DFT results

| compound | symmetry | case | experimental value | theory | remark | net moment [μB per atom] |
|---|---|---|---|---|---|---|
| Mg4MnSTe4 | I-4 | - | - | DFT-r2SCAN | - | 0.50 |
| Ni4Pd5 | Immm | -1% strain applied along the [100] axis | - | DFT-r2SCAN | - | 0.58 |
| Pb2RuMnGd | I-4m2 | - | - | DFT-r2SCAN | - | 0.76 |
| Bi4Mn4CaBa | Pm | - | - | WC | not the ground state | 1.36 |
| Co3CrV4 | P4/mmm | under biaxial strain of +1% in the (001) plane | - | DFT-PBEsol | - | 0.57 |
| CuWBa2O6 | I4/mmm | - | - | DFT-HSE06 | - | 0.10 |
| Ba2NbMoO6 | Fm-3m | - | - | DFT-r2SCAN | not the ground state | 0.29 |
| C4H12Br4CuN2 | C2/c | 12 GPa | - | DFT (LDA) | - | 0.04 |
| ReV2S4Se2 | P3m1 | - | - | optB88-vdW | - | 0.17 |
| ZrCr2MnO8 | Cm | on the lattice of TiCr2MnO8 | - | DFT-HSE06 | - | 0.58 |
| D022 GaMn3 | I4/mmm | 4 GPa | GaMn3 (D022, I4/mmm) at ambient pressure: saturation moment per atom = 0.26 μB | BEEF-vdW | - | 1.31 |
| Mn2Pd4InSn | R-3m | spins ferromagnetic | - | PBEsol+SOC | - | 1.04 |
| ReAg2F6 | P-3m1 | - | - | DFT-r2SCAN | - | 0.33 |
| NiCo3Fe4 | I4/mmm | - | - | DFT-PBEsol | - | 2.09 |
| NiPtCo3Fe5 | P4mm | -1% strain applied along the [110] axis | - | DFT-PBEsol | - | 1.94 |
| PuNa2Cl6 | C2/m | - | - | DFT-PBEsol | - | 0.44 |
| MnPd3Ag4 | Immm | - | - | DFT-PBEsol | - | 0.57 |
| CrSn4C5 | P3m1 | - | - | r2SCAN+SOC | - | 0.20 |
| Rh4Co4W | Cm | under biaxial strain of +2% in the (100) plane | - | HSE12 | doubtful: the run may have ended in a false, metastable or unconverged electronic or spin state | 1.06 |
| FeBaNO5 | Cm | - | - | DFT-r2SCAN | - | 0.55 |
| PtCoLa2O6 | P2_1/c | FM spin arrangement | - | DFT-HSE06 | - | 0.30 |
| Mn2PbMgTe4 | R3m | - | - | DFT (LDA) | not the ground state | 1.25 |
| CeV2 | P6/mmm | on the lattice of LuV2 | - | DFT-PBEsol | - | 0.24 |
| VBiF6 | R-3 | - | - | PBEsol+SOC | - | 0.25 |